With PET-OMat-S (machine-learned potential), we obtain for Ta7VCr2Mn2 (space group I4mm) a shear modulus (Hill average) of 73.23 GPa, a Young's modulus (Hill average) of 196.4 GPa, a highest zone-centre vibration of the computed cell of 269.4 cm⁻¹, an energy of mixing from V4CrMn and Ta4CrMn in the P4/mmm structure of 24.18 meV/atom, a Poisson's ratio (Hill average) of 0.341 and a longitudinal speed of sound in a polycrystal of 4.712 km/s.
Calculations on NiZnGeO₄ (space group Cmcm) with DFT (PBEsol) (remark: not the ground state) yield a shear modulus (Hill average) of 55.26 GPa, a Young's modulus (Hill average) of 148.4 GPa, a largest spin moment on one atom of 1.590 μB and a Poisson's ratio (Hill average) of 0.343.
Calculations on Be₂Ag₄SiGeTe₈ (space group Amm2) with PET-OMat-S (machine-learned potential) yield a shear modulus (Hill average) of 16.04 GPa, a Young's modulus (Hill average) of 42.87 GPa, a highest zone-centre vibration of the computed cell of 429.9 cm⁻¹, an energy of mixing from BeAg2SiTe4 and BeAg2GeTe4 in the I-42m structure of 0.734 meV/atom, a Poisson's ratio (Hill average) of 0.336 and a longitudinal speed of sound in a polycrystal of 3.413 km/s.
With PET-MAD-S 1.6 (machine-learned potential), we obtain for Au₅Ga₂Sn₂ (space group P1̄) a shear modulus (Hill average) of 20.21 GPa, a Young's modulus (Hill average) of 55.98 GPa, a Poisson's ratio (Hill average) of 0.385, a longitudinal speed of sound in a polycrystal of 2.955 km/s, a transverse speed of sound in a polycrystal of 1.278 km/s and an elastic Debye temperature of 157.6 K.